| Compound | Symmetry | Case | Theory | Remark | Defect formation enthalpy ΔH_f [eV] |
|---|---|---|---|---|---|
| Cs₂TaBr₆ | #225 | neutral Taᵢ defect, relative to the pure elements, supercell of 36 atoms | HSE06 hybrid DFT | doubtful: it includes the strain energy of another functional's geometry | 2.39 |
| BaAu₂SiSe₄ | #23 | neutral Si_Au defect, relative to the pure elements, supercell of 32 atoms | HSE06 hybrid DFT | doubtful: it includes the strain energy of another functional's geometry | 2.26 |
| In₃Ga₃AlSb₇ | #8 | neutral Hᵢ defect, relative to the pure elements, supercell of 42 atoms | r2SCAN meta-GGA | - | 1.26 |
| TaMn₃ | #156 | neutral Ta_Mn defect (site 3 of 5), 36-atom cell, Ta-rich growth conditions | r2SCAN meta-GGA | not the ground state; doubtful: the cells may be in different spin or electronic states, so their differences needn't come from the stated change | 0.08 |
| Co₃Sn₇ | #229 | neutral V_Co defect, 40-atom cell, Co-rich growth conditions | MACE-MPA-0 (machine-learned potential) | - | 0.99 |
| CaPb3 | Pm-3m | neutral Ca-on-Pb antisite, 32-atom cell, Ca-rich | PET-OMat-S (machine-learned potential) | - | -1.04 |
| MgCdZn2O4 | I-42m | neutral Mg-on-Zn antisite, 32-atom cell, from the pure elements | MACE-MPA-0 (machine-learned potential) | - | -2.37 |
| bismuth selenide | #11 | neutral V_Bi defect (site 1 of 2), 40-atom cell, Se-rich growth conditions | r2SCAN meta-GGA | doubtful | 1.50 |
| GaAlPSb | #156 | neutral Ga_P defect (site 1 of 3), relative to the pure elements, supercell of 48 atoms | r2SCAN meta-GGA | - | 2.12 |
| Hf₃ZrC₂Sn₂ | #156 | neutral V_C defect (next to 6 Hf), relative to the pure elements, supercell of 32 atoms | GGA-PBEsol | - | 3.32 |
| KVS₂O₈ | #12 | neutral Hᵢ defect, relative to the pure elements, supercell of 36 atoms | r2SCAN meta-GGA | - | 0.81 |
| Mo₃Ge₄Si₂ | #12 | neutral V_Mo defect (next to 5 Ge and 5 Si), relative to the pure elements, supercell of 27 atoms | optB88-vdW | doubtful: it includes the strain energy of another functional's geometry | 2.45 |